Calculated properties

r2SCAN gives CsCl-type AlRh a ρph(300 K) along the best-conducting direction (r2SCAN) of 4.22 uOhm cm, a r2SCAN electrical resistivity anisotropy ratio (max/min) of 1, a phonon-limited resistivity at 77 K from the Ziman formula (r2SCAN) of 0.48 uOhm cm, a r2SCAN relative temperature coefficient of the electron-phonon resistivity, d(ln ρ)/dT, at 300 K of 0.39 % per K, a τ_Drude(300 K) of 46.9 fs and an intraband plasma energy at the r2SCAN level of 4.97 eV.
r2SCAN gives ZrAs2 (P4/nmm) a ρph(300 K) along the best-conducting direction (r2SCAN) of 17.81 uOhm cm, a r2SCAN electrical resistivity anisotropy ratio (max/min) of 5.61, a phonon-limited resistivity at 77 K from the Ziman formula (r2SCAN) of 3.74 uOhm cm, a r2SCAN relative temperature coefficient of the electron-phonon resistivity, d(ln ρ)/dT, at 300 K of 0.36 % per K, a Drude relaxation time at 300 K (r2SCAN) of 7.2 fs and an intraband plasma energy at the r2SCAN level of 5.27 eV.
r2SCAN predicts that Ag2RuSc2 (I4/mmm) has a ρph(300 K) along the best-conducting direction (r2SCAN) of 9.90 uOhm cm, a r2SCAN electrical resistivity anisotropy ratio (max/min) of 2.43, a phonon-limited resistivity at 77 K from the Ziman formula (r2SCAN) of 2.62 uOhm cm, a r2SCAN relative temperature coefficient of the electron-phonon resistivity, d(ln ρ)/dT, at 300 K of 0.36 % per K, a Drude relaxation time at 300 K (r2SCAN) of 18.4 fs and an intraband plasma energy at the r2SCAN level of 4.04 eV.
r2SCAN predicts that LiPd5Se (P4/mmm) has a ρph(300 K) along the best-conducting direction (r2SCAN) of 12.45 uOhm cm, a r2SCAN electrical resistivity anisotropy ratio (max/min) of 1.44, a phonon-limited electrical resistivity at 77 K from the Ziman formula of 2.85 uOhm cm, a r2SCAN relative temperature coefficient of the electron-phonon resistivity, d(ln ρ)/dT, at 300 K of 0.353 % per K, a Drude relaxation time at 300 K (r2SCAN) of 15.3 fs and an intraband plasma energy at the r2SCAN level of 4.52 eV.
r2SCAN gives half-Heusler MgNiSb (F-43m) a ρph(300 K) along the best-conducting direction (r2SCAN) of 8.63 uOhm cm, a r2SCAN electrical resistivity anisotropy ratio (max/min) of 1, a phonon-limited resistivity at 77 K from the Ziman formula (r2SCAN) of 1.24 uOhm cm, a r2SCAN relative temperature coefficient of the electron-phonon resistivity, d(ln ρ)/dT, at 300 K of 0.366 % per K, a Drude relaxation time at 300 K (r2SCAN) of 16.3 fs and an intraband plasma energy at the r2SCAN level of 5.89 eV.
r2SCAN predicts that CaCdPt (P-62m) has a ρph(300 K) along the best-conducting direction (r2SCAN) of 9.91 uOhm cm, a r2SCAN electrical resistivity anisotropy ratio (max/min) of 1.37, a phonon-limited resistivity at 77 K from the Ziman formula (r2SCAN) of 2.14 uOhm cm, a r2SCAN relative temperature coefficient of the electron-phonon resistivity, d(ln ρ)/dT, at 300 K of 0.35 % per K, a τ_Drude(300 K) of 22.1 fs and an intraband plasma energy at the r2SCAN level of 4.51 eV.
r2SCAN predicts that CuGa2Ti (P4/mmm) has a ρph(300 K) along the best-conducting direction (r2SCAN) of 10.13 uOhm cm, a r2SCAN electrical resistivity anisotropy ratio (max/min) of 1.44, a phonon-limited electrical resistivity at 77 K from the Ziman formula of 1.73 uOhm cm, a r2SCAN relative temperature coefficient of the electron-phonon resistivity, d(ln ρ)/dT, at 300 K of 0.37 % per K, a Drude relaxation time at 300 K (r2SCAN) of 16.9 fs and an intraband plasma energy at the r2SCAN level of 4.77 eV.
r2SCAN gives Ag3CaO4 (Pm-3n) a ρph(300 K) along the best-conducting direction (r2SCAN) of 57.79 uOhm cm.
r2SCAN gives Pt2BeSi3 (P-4m2) a ρph(300 K) along the best-conducting direction (r2SCAN) of 21.40 uOhm cm, a r2SCAN electrical resistivity anisotropy ratio (max/min) of 1.27, a phonon-limited resistivity at 77 K from the Ziman formula (r2SCAN) of 3.82 uOhm cm, a phonon-limited (1/ρ)(dρ/dT) at T = 300 K of 0.37 % per K, a Drude relaxation time at 300 K (r2SCAN) of 4.7 fs and an intraband plasma energy at the r2SCAN level of 6.71 eV.
r2SCAN predicts that BeLiPt2 (P4/mmm) has a ρph(300 K) along the best-conducting direction (r2SCAN) of 3.03 uOhm cm, a r2SCAN electrical resistivity anisotropy ratio (max/min) of 1.06, a phonon-limited resistivity at 77 K from the Ziman formula (r2SCAN) of 0.47 uOhm cm, a r2SCAN relative temperature coefficient of the electron-phonon resistivity, d(ln ρ)/dT, at 300 K of 0.393 % per K, a Drude relaxation time at 300 K (r2SCAN) of 27.2 fs and an intraband plasma energy at the r2SCAN level of 7.63 eV.
r2SCAN predicts that CdCu2MgSb2 (P-4m2) has a ρph(300 K) along the best-conducting direction (r2SCAN) of 19.67 uOhm cm, a r2SCAN electrical resistivity anisotropy ratio (max/min) of 1.08, a phonon-limited resistivity at 77 K from the Ziman formula (r2SCAN) of 3.85 uOhm cm, a r2SCAN relative temperature coefficient of the electron-phonon resistivity, d(ln ρ)/dT, at 300 K of 0.351 % per K, a Drude relaxation time at 300 K (r2SCAN) of 20.2 fs and an intraband plasma energy at the r2SCAN level of 3.42 eV.
r2SCAN predicts that Ca2Cu2Ga (Immm) has a ρph(300 K) along the best-conducting direction (r2SCAN) of 11.41 uOhm cm, a r2SCAN electrical resistivity anisotropy ratio (max/min) of 4.4, a phonon-limited resistivity at 77 K from the Ziman formula (r2SCAN) of 3.52 uOhm cm, a r2SCAN relative temperature coefficient of the electron-phonon resistivity, d(ln ρ)/dT, at 300 K of 0.352 % per K, a Drude relaxation time at 300 K (r2SCAN) of 12.6 fs and an intraband plasma energy at the r2SCAN level of 4.46 eV.
r2SCAN predicts that ScSe (P6_3/mmc) has a ρph(300 K) along the best-conducting direction (r2SCAN) of 23.30 uOhm cm, a r2SCAN electrical resistivity anisotropy ratio (max/min) of 1.93, a phonon-limited resistivity at 77 K from the Ziman formula (r2SCAN) of 4.77 uOhm cm, a r2SCAN relative temperature coefficient of the electron-phonon resistivity, d(ln ρ)/dT, at 300 K of 0.369 % per K, a Drude relaxation time at 300 K (r2SCAN) of 11.1 fs and an intraband plasma energy at the r2SCAN level of 3.59 eV.
r2SCAN predicts that KP2Rh2 (I4/mmm) has a ρph(300 K) along the best-conducting direction (r2SCAN) of 13.56 uOhm cm.
r2SCAN predicts that La3NTl (Pm-3m) has a ρph(300 K) along the best-conducting direction (r2SCAN) of 42.08 uOhm cm, a r2SCAN electrical resistivity anisotropy ratio (max/min) of 1, a phonon-limited resistivity at 77 K from the Ziman formula (r2SCAN) of 7.27 uOhm cm, a r2SCAN relative temperature coefficient of the electron-phonon resistivity, d(ln ρ)/dT, at 300 K of 0.365 % per K, a Drude relaxation time at 300 K (r2SCAN) of 12.3 fs and an intraband plasma energy at the r2SCAN level of 3.07 eV.
r2SCAN predicts that ThBi2 (P4/nmm) has a ρph(300 K) along the best-conducting direction (r2SCAN) of 15.96 uOhm cm.